the aqueous cleavage of the Si-O bond of Si(OH)F2-OSiH3 (a cluster model of SiO2) by OH⁻, 6 further explicit waters, etchant at 1 mol/L, associative path by r2SCAN-D4/SMD//B3LYP-D4 (remark: this method missed its lab check) => free energy of activation ΔG_act (25 °C, max. rise from reactants or any prior minimum) 52.4 kJ/mol, log10 of the Eyring rate constant per bond (s⁻¹) at 25 °C and 1 M etchant 3.6
polar orthorhombic (Pca21) ZrO2 with uncompensated vacancies on 1.56% of the O sites, (111) film at -2% biaxial strain, Zr32O63 cell, uniform polarization reversal with the polar and spacer layers swapping roles by r2SCAN+rVV10 => transition-state cell volume normalized per cation site 33.47 Å³, computed electronic band gap (at the transition state) 1.40 eV